reaction Ni(CH2CHCH2)(Cp)* → Ni(CH2CHCH)(Cp)* + H* on Si-terminated NiSi2(111) precovered with 5.2 I per nm², 1.15 nm² cell by rev-vdW-DF2 (remark: the barrier may be too high, as the path starts above the reactants' lowest state; the barrier may be too low, as DFT didn't follow the whole path) => C-H distance in the transition state (breaking bond) 1.68 Å, magnitude of the transition state's imaginary frequency (rigid slab) 744 cm-1, net Bader charge on the adsorbate in the transition state -1.00 e, zero-point correction to the forward barrier -0.16 eV
HCOOH(ads) → COOH(ads) + H(ads) on acetylacetonate-covered Rh(111) (1.9 ligands/nm²), 1.57 nm² cell, acac: acetylacetonate by rev-vdW-DF2 => C-H distance in the transition state (breaking bond) 1.42 Å, magnitude of the transition state's imaginary frequency (rigid slab) 547 cm-1, net Bader charge on the adsorbate in the transition state -0.25 e, zero-point correction to the forward barrier -0.14 eV
the reaction CH3CH2CH2CH3* → CH3CH2CH2CH2* + H* on Ir(100) by rev-vdW-DF2 => C-H distance in the transition state (breaking bond) 1.47 Å, magnitude of the transition state's imaginary frequency (rigid slab) 853 cm-1, net Bader charge on the adsorbate in the transition state 0.06 e, zero-point correction to the forward barrier -0.10 eV